Simulation summary

[rev-vdW-DF2//r²SCAN+rVV10] amorphous Si3N4 with 4.3 NH2 and 4.3 NH per nm², reaction [C2H3O2]* + Hf(NO3)4 → NO3* + [C2H3O2]Hf(NO3)3 at a full inhibitor layer of acetic acid (bound by AcOH + NH2* → C2H3O2* + NH3; 4.3 per nm²), 1.16 nm² cell (remark: not checked against measurements; from a constrained structure, not a true saddle; its edge-sharing tetrahedra may be unusually reactive; one patch of a glass that a learned potential made; the slab has a lower form): ΔE‡ relative to the separated reactants = 1.60 eV, activation barrier from the adsorbed state = 2.70 eV